First-principles data

Formula	Space group	System	Method	Remark	Work function φ [eV]
Mg₈Au₃Bi₂ (010)	Cmmm, No. 65	21.9 Å thick film	WC	-	4.09
MgLa2N2	I4/mmm	(100) surface, 9.3 Å film	r2SCAN+SOC	-	2.50
CaMgPd	-	thin (100)-oriented layer, ~14 Å thick, outermost Mg replaced by In	HSE06	-	3.87
La₄GeSb (001)	P2₁/m, No. 11	8.6 Å thick film	HSEsol	-	3.57
Mn5Fe2Ni3	P4/mmm	(110) surface, 8.1 Å film	r²SCAN	-	4.42
Au₅Cu₂ (001)	C2/c, No. 15	10.9 Å thick film	r2SCAN+SOC	doubtful: the cells may differ in a second way, such as a distortion that only some of them made, so their differences needn't come from the stated change	5.01
HgTlF₆	P-1, No. 2	nanosheet, 1 layer thick	r2SCAN+D3(BJ)	-	9.07
Co2PtNiAl2	P4mm	(110) surface, 3.9 Å film	vdW-DF2	doubtful	4.99
LaCu₂Zn₄ (101)	I4/mmm, No. 139	12.1 Å thick film	PBEsol	-	4.54
TiTaMoIr	-	thin (110)-oriented layer, ~9 Å thick, outermost Ir replaced by Ni	PBEsol	-	4.54
TaIr	-	(101) film, about 11 Å thick ({210} on the underlying cubic axes), with Pd for the outermost Ir	mBEEF	-	4.53
Sc₃CoZn₂ (110)	P4/mmm, No. 123	4.5 Å thick film	HISS	-	3.81
CoPt₂Ni₄ (11-20)	R3m, No. 160	6.5 Å thick film	BEEF-vdW	-	4.95
Sr₃AuIn₃Ge₂ (10-10)	P-62m, No. 189	6.5 Å thick film	r²SCAN	-	3.11
La₂Cu₂Ga (100)	Immm, No. 71	4.3 Å thick film	PBEsol	-	3.01
Ca₃MnGa₃Ge₂ (10-10)	P-62m, No. 189	6.0 Å thick film	r²SCAN	-	3.20
Ti4In	Immm	(010) surface, 3.9 Å film	LDA	-	3.32
Mg₃PtAu₂ (110)	P4/mmm, No. 123	11.2 Å thick film	PBEsol	-	4.15
Co2PtSi2	-	(100) film, about 13 Å thick (on the ordered crystal's own axes), with Ir for the outermost Co	PBEsol	-	4.96
BaAlGeF (101)	P4/nmm, No. 129	15.5 Å thick film	BEEF-vdW	-	2.52
NiCu₂Zn₃ (110)	P4/mmm, No. 123	3.7 Å thick film	r²SCAN	-	4.35
TiV₂Cr (110)	P4/mmm, No. 123	4.1 Å thick film	r2SCAN+rVV10	-	4.58
WSnS₂Se₂	-	nanosheet	HSE06	doubtful	5.91
Ti₂VO₆ (001)	Pnnm, No. 58	12.4 Å thick film	PBEsol	-	3.86